First-principles data

O on Pt(111) under +2.4% strain was studied in PET-MAD (a learned potential), where its adsorption energy of oxygen at a coverage of 1/4 ML equals -2.29 eV, its energy of adsorption of additional oxygen from 1/4 up to 1/2 monolayer coverage equals -1.69 eV, its incremental adsorption energy of O from 1/2 to 1 ML coverage equals -0.699 eV and its perpendicular O–substrate stretch at θ = 1/4 ML equals 426 cm^-1.
the Ru (10-15) GB with V_Ru (tight site) was studied in LDA (CP2K, on a learned potential's structure), where its specific resistance equals 0.716 fΩ m².
oxygen on a monolayer of Re on Os(0001) at +2% strain was studied in HSE06 (VASP), where its adsorption energy of oxygen at a coverage of 1/4 ML equals -3.62 eV and its work function shift at 1/4 ML coverage equals 0.11 eV.
Within r2SCAN (our DFT code, unrelaxed), P_Si at the a-Co0.50Si0.50/Si contact (plane 5, site 1, 4 Si neighbours, sample 1) is found to have a segregation energy with respect to a bulk site of -0.591 eV and a shift in the Schottky barrier for electrons of -0.890 eV.
Within r2SCAN (CP2K, on a learned potential's structure), the Pb atom moving along the interfacial Si(II)–O–Si(IV) linkage (across 15, 142° Si–O–Si angle) in Si(001)/SiO2 with interface roughness is found to have an energy difference for the hop (final minus initial) of 0.479 eV and a migration barrier of 1.09 eV.
Within PET-MAD (a learned potential), O/Zr/Ti/Zr(0001) is found to have an adsorption energy of oxygen at a coverage of 1/4 ML of -7.16 eV, an energy of adsorption of additional oxygen from 1/4 up to 1/2 monolayer coverage of -6.84 eV, an incremental adsorption energy of O from 1/2 to 1 ML coverage of -6.56 eV and a perpendicular O–substrate stretch at θ = 1/4 ML of 464 cm^-1.
the Ge hop along Si2+–O–Si4+ (Si(001)/SiO2 interface, model A, crossing 25, θ(Si–O–Si) = 148°) was studied in PET-MAD (a learned potential), where its energy difference for the hop (final minus initial) equals 0.762 eV and its migration barrier equals 1.28 eV.
a Σ9(114) grain boundary in Mo with S in hole 1, in a 2-fold cell was studied in PET-MAD (a learned potential), where its segregation energy per point defect equals -2.40 eV and its GB excess volume equals 0.466 Å.
Within LDA (Quantum ESPRESSO, on a learned potential's structure), the Σ11(332) boundary of molybdenum with C solute in interstice 1 is found to have a segregation energy per point defect of -2.20 eV and a boundary energy γ of 0.36 J m-2.
Within HSE06, B migration along the Si⁰–Si²⁺–O path at the Si(001)/SiO2 interface (model B, entry 20, Si–Si bond length 2.36 Å, Si–O–Si bond angle 142°) is found to have an energy difference for the hop (final minus initial) of -0.550 eV and a migration barrier of 1.15 eV.
B_Si at the a-Ti0.50Si0.50/Si contact (plane 2, site 1, 4 Si neighbours, sample 23) was studied in r2SCAN (VASP, relaxed), where its segregation energy with respect to a bulk site equals -0.595 eV, its shift in the Schottky barrier for electrons equals 0.170 eV and its volume change on adding the dopant equals -9.98 Å^3.
Within r2SCAN (VASP, relaxed), In for Si in plane 2 (site 1, with 1 Hf and 4 Si as neighbours) at a contact of amorphous Hf0.50Si0.50 on Si, sample 3 is found to have a segregation energy with respect to a bulk site of -1.25 eV, a shift in the Schottky barrier for electrons of 0.170 eV and a volume change on adding the dopant of 5.91 Å^3.
Within HSE06 (VASP, on a learned potential's structure), P hopping along Si³⁺-O-Si³⁺ at a Si(001)/SiO2 interface, model B (across 6: Si-O-Si 137°) is found to have an energy difference for the hop (final minus initial) of -0.0137 eV and a migration barrier of 0.227 eV.
Si hopping along Si¹⁺-O-Si³⁺ at a Si(110)/SiO2 interface, model D (across 25: Si-O-Si 152°) was studied in PET-MAD (a learned potential), where its formation energy referenced to the atom in crystalline Si equals 2.71 eV and its energy difference for the hop (final minus initial) equals 0.807 eV.
Within OrbMol (a learned potential, on PBE0 structures), the insertion of GeH(NH2) into H3C-SiF3 is found to have a ΔE‡_ins of 124.44 kJ mol⁻¹ and an energy of reaction of -45.93 kJ mol⁻¹.
Within PET-MAD (a learned potential, unrelaxed), Sb_Si at the a-Ni0.50Si0.50/Si contact (plane 3, site 3, 4 Si neighbours, sample 4) is found to have a segregation energy with respect to a bulk site of -0.199 eV.
a Σ5(310) grain boundary in Co with S in hole 1 and B in hole 2 was studied in PET-OMATPES (a learned potential), where its segregation energy per point defect equals -1.55 eV, its boundary energy γ equals -1.09 J m-2 and its GB excess volume equals 0.869 Å.
Within CCSD(T) (Psi4, jul-cc-pV(D+d)Z), the reaction of H3Si–OH with HF and CH3OH is found to have an activation energy Ea of 0.0030 eV and a reaction energy of -0.475 eV.
Within a tunnelling model on r2SCAN (VASP, relaxed, spin orbit: False), wide sample 6 of the contact of amorphous Ti0.50(Si,Ge)0.50 on Si0.5Ge0.5 with Ge replaced by In at plane 4, site 5 (3 Ge and 1 Si neighbours) is found to have a base-10 logarithm of the contact resistivity in Ω·cm² of -9.30.
Within r2SCAN (VASP, four layers), oxygen on a monolayer of Ru on Rh(111) is found to have an adsorption energy of oxygen at a coverage of 1/4 ML of -3.02 eV, an energy of adsorption of additional oxygen from 1/4 up to 1/2 monolayer coverage of -2.50 eV, a work function shift at 1/4 ML coverage of 0.15 eV and a perpendicular O–substrate stretch at θ = 1/4 ML of 503 cm^-1.
Se_Si in the film at the a-Ti0.50Si0.50/Si interface (wide sample 8, site 3, coordination: 6 Ti, 1 Si) was studied in r2SCAN (VASP, relaxed), where its segregation energy with respect to a bulk site equals -2.70 eV, its shift in the Schottky barrier for electrons equals -0.00536 eV and its volume change on adding the dopant equals 2.31 Å^3.
Al for Si in plane 4 (site 1, with 4 Si as neighbours) at a contact of amorphous Co0.50Si0.50 on Si, sample 1 was studied in a tunnelling model on HSE06 + SOC, where its base-10 logarithm of the contact resistivity in Ω·cm² equals -9.34.
Within PET-MAD (a learned potential), oxygen chemisorbed on a one-atom-thick molybdenum overlayer on the (111) face of palladium at +1.5 percent strain is found to have an adsorption energy of oxygen at a coverage of 1/4 ML of -5.37 eV, an energy of adsorption of additional oxygen from 1/4 up to 1/2 monolayer coverage of -5.35 eV, an incremental adsorption energy of O from 1/2 to 1 ML coverage of -4.64 eV and a perpendicular O–substrate stretch at θ = 1/4 ML of 475 cm^-1.
the S_Ge defect at film site 1 of the a-Ti0.50(Si,Ge)0.50/Si0.5Ge0.5 contact (coordinated by 5 Ti and 1 Ge, wide sample 3) was studied in a tunnelling model on r2SCAN (VASP, unrelaxed), where its base-10 logarithm of the contact resistivity in Ω·cm² equals -9.00.